Within r2SCANh, Be2 H6 Mg1 (C2/c) (species: H2, start: crystal) (remark: the crystal is unstable) is found to have a decomposition energy per H2 released of 0.24 eV per molecule.
Within r2SCANh, PrY3H6 (P-3m1) (remark: the crystal is unstable) is found to have a decomposition energy per H2 released of 2.39 eV per molecule.
Within r2SCAN meta-GGA, Al1 H4 Li1 (Pbcn) (remark: the crystal is unstable) is found to have a decomposition energy per H2 released of 0.01 eV per molecule.